Computed values

formula, case, theory, E_HOMO − E_vac (atom side) [eV], "absolute LUMO level on the vacuum scale, atom side [eV]"
"one K atom on suspended single-layer 1H-MoS2 with a vacancy cluster of one Mo plus three nearest-neighbour S atoms, cut from the top face", "relaxed adsorption geometry, approach from above, periodic sheet of 77 atoms", HSE06+rVV10 on r2SCAN+rVV10 geometries, -5.15, -4.18
single Pt atom on freestanding pristine monolayer GaS, "initial adsorption site, periodic layer of 64 atoms per supercell", HSE06+rVV10 on r2SCAN+rVV10 geometries, -6.80, -4.23